{"formula": "Au (gold)", "sg": "Fm-3m, No. 225", "case": "shear plane (001), shear direction [110], remaining stresses zero", "xc": "r²SCAN", "stiffness of the softest long-wavelength acoustic wave (at 7% shear strain) [GPa]": 0.2}
{"formula": "amorphous Al2O3 with 7.2 F atoms/nm²", "case": "surface Al atom (bonded to 2 O and F, and to Cl of the adsorbate; 1.6 Å below the adsorbate-free surface's top heavy atom) beside reacted BCl3 (split into BCl2 (on O) and Cl (on Al)), coverage = 0.90/nm2", "xc": "PBEsol ΔSCF on r2SCAN+rVV10 geometries", "remark": "its lab check passed, but had no case like this; one small patch, and a learned potential made the glass; the surface is metastable, as it has a lower form; its calibration, in a metal, may not carry over; other products may be lower", "core-level Al 2p3/2 binding energy (from the vacuum level of the adsorbate-free surface, calibrated to one measured line) [eV]": 81.11}
{"formula": "amorphous In-Ga-Zn oxide (In:Ga:Zn = 2:2:1)", "case": "O atom (of a hydroxyl; neighbours In at 2.09 Å (which has 5 O), In at 2.28 Å (6 O); H at 0.977 Å; 0.98 Å from the defect) at interstitial H (charge +1; as a hydroxyl; nearest metals In at 2.4 Å, In at 2.6 Å, Ga at 2.7 Å, In at 3.1 Å and In at 3.3 Å)", "xc": "r²SCAN", "remark": "not checked against measurements; a learned potential made the glass; includes a lasting rearrangement of the glass; without the cell's charged background, about 0.2 eV higher per unit of positive charge; with the core hole its sign may differ", "initial-state O 1s binding-energy shift (relative to its element's mean in the defect-free film) [eV]": 0.46, "initial-state O 1s binding-energy shift (relative to the same atom without the defect) [eV]": 0.47}
{"formula": "vacant N site near the interface of SiO2 on both polar faces of GaN", "case": "d = 5.9 Å from interface 2 into GaN, (000-1) N-face of GaN abutting SiO2, NN: 4 Ga", "xc": "HISS", "remark": "one site in one model; not converged with the cell's size; an unsure charge correction; the same calculation in HSE06 missed its lab check", "transition level above valence band of GaN (+3/+1) [eV]": 0.98}